DFT results

As measured, Be2C (Fm-3m) has a = 4.34 Å (CaF2 type). With optB88-vdW, we obtain for Be2C (beryllium carbide) (Fm-3m, No. 225) a lattice constant a of 4.323 Å.
With DFT (PBEsol), we obtain for rhombohedral KIO3 (R3m) a lattice constant a of 6.167 Å and a c-axis length of 7.832 Å.
When KI (Fm-3m) is measured, a = 7.05 Å (298 K). Calculations on KI (Fm-3m) with optB88-vdW yield a lattice constant a of 7.017 Å.
Experimentally, NbCo2 (Fd-3m) has a = 6.755 Å (MgCu2 type). With vdW-DF3-opt2, we obtain for C15 NbCo2 (Fd-3m, No. 227) a lattice constant a of 6.681 Å.